With DFT (r2SCAN), we obtain for the (310) surface of IrAl5 (I4/mcm) a surface energy σ of 1.42 J m-2.
With RPBE, we obtain for orthorhombic Ti₆Ge₅(010) surface (Ibam, no. 72) a DFT (RPBE) adsorption energy for H* of -0.64 eV.
With HSE06 with spin-orbit coupling where it matters, over all directions, we obtain for LuInO3 (Ibca) (carriers: electrons) a conduction-band effective mass of 0.33 m₀.
With DFT (r2SCAN), we obtain for cubic NdMn₃V₄O₁₂(321) surface (Im-3, no. 204) a surface energy σ of 1.44 J m-2.
Calculations on the (010) surface of CuHg2InSe4 (Cm) with r2SCAN+rVV10 yield a surface energy σ of 0.37 J m-2.
With DFT (r2SCAN), we obtain for a Zn interstitial defect (Znᵢ) in hexagonal magnesium boronitride an excess volume of the cell with one added Zn atom over the pristine cell of 15.7 Å3 and a M_tot(host cell + one Zn atom) − M_tot(host cell) of 0.00 μ_B.
Calculations on tetragonal Zr₃S(121) surface (P4₂/n, no. 86) with r2SCAN+rVV10 yield an E_vac − E_F of 3.66 eV.
Calculations on triclinic BC₁₈O₂F₁₅ (P-1, no. 2) with derived from HSE06, and from the study of self-trapping (r2SCAN+rVV10, with the carrier's self-interaction removed), with any spin-orbit correction yield a calculated energy gap, corrected for any spin-orbit coupling, minus the depth of the self-trapped hole (STH) state measured from the VBM of 4.24 eV.